Simulation summary

When CsAl2Hf2F15 in C2 is calculated with DFT-r2SCAN, the computed band gap is 8.2 eV. When Y3Cu3P4 in R-3m is calculated with DFT-HSE06, the computed band gap is 0.0 eV.